Simulation summary

Crystal & Case & Theory & Remark & Result \\
\hline
amorphous SiO2 with 4.1 OH per nm² & tetrakis(dimethylamido)hafnium adsorbed on a full inhibitor layer of 1,3-dimethylimidazol-2-ylidene (bound by IMe + H* → C5H9N2*; 0.7 per nm²), 1.45 nm² cell & r2SCAN+rVV10 & one patch of a glass that a learned potential made; the slab has a lower form & d(N_ads–H_surf), shortest 1.58 Å; d(Hf_ads–O_surf), shortest 2.26 Å; precursor Hf height relative to the top of the undisturbed layer (highest heavy atom) 0.9 Å; sum of the Bader net atomic charges over the adsorbed molecule 0.06 e \\
a-InGaZnO₄ with a surface OH coverage of 6.9 per nm² & reaction [C6H6N]* + HfCl4 → Cl* + [C6H6N]HfCl3 at a full inhibitor layer of aniline (bound by aniline + OH* → C6H6N* + H2O; 4.3 per nm²), less one molecule per cell,, 1.16 nm² cell & rev-vdW-DF2//r2SCAN+rVV10 & not checked against measurements; one patch of a glass that a learned potential made; the slab has a lower form & ΔE, separated reactants → adsorbed products -0.32 eV \\